Simulation summary

Within DFT (r2SCAN), ordered SrSi0.5Ge0.5O3 (space group P2_1, no. 4) is found to have an orientationally averaged electronic relative permittivity ε_r,∞ of 2.882 and a static refractive index n(0) averaged over directions of 1.698. Within DFT-PBEsol, Ga3Al3P4Sb2 (space group Pmm2) (remark: doubtful) is found to have an orientationally averaged electronic relative permittivity ε_r,∞ of 11.29, an average κ_L at room temperature of 18.83 W/m-K, an isotropic average of the lattice thermal conductivity tensor at room temperature in the absence of isotopic disorder of 19.16 W/m-K and a static refractive index n(0) averaged over directions of 3.360. AlNbO4 (space group I-4m2, no. 119) (started as Imm2) was studied in AM05, where its orientationally averaged electronic relative permittivity ε_r,∞ equals 4.975, its static refractive index n(0) averaged over directions equals 2.230 and its signed birefringence (n_ε − n_ω) equals -0.022. Within DFT (r2SCAN), Fr3HCl2 (space group P-3m1, no. 164) is found to have an orientationally averaged electronic relative permittivity ε_r,∞ of 2.595, a static refractive index n(0) averaged over directions of 1.611 and a signed birefringence (n_ε − n_ω) of 0.000. Within r2SCAN+D4, SiO2 (space group P6_322, no. 182) (+1.12% shear strain between [11-20] and [1-100]) (remark: doubtful: the cells may differ in a second way, such as a distortion that only some of them made, so their differences needn't come from the stated change) is found to have an orientationally averaged electronic relative permittivity ε_r,∞ of 2.104. When unstrained SiO2 (amorphous) is measured, the electronic permittivity is 2.15 (high-frequency dielectric constant). Within r2SCAN+D3(BJ)-ATM, MgLiVO4 (space group Cmcm, no. 63) is found to have an orientationally averaged electronic relative permittivity ε_r,∞ of 3.424 and a static refractive index n(0) averaged over directions of 1.850. Within DFT (r2SCAN), MoW2N6 (space group C222, no. 21) (at 1.5 GPa) (remark: doubtful) is found to have an orientationally averaged electronic relative permittivity ε_r,∞ of 10.08 and a static refractive index n(0) averaged over directions of 3.174. Within DFT (r2SCAN), ordered Mg0.5Zn1.5GeO4 (space group R-3m, no. 166) is found to have an orientationally averaged electronic relative permittivity ε_r,∞ of 3.879, a static refractive index n(0) averaged over directions of 1.970 and a signed birefringence (n_ε − n_ω) of 0.024.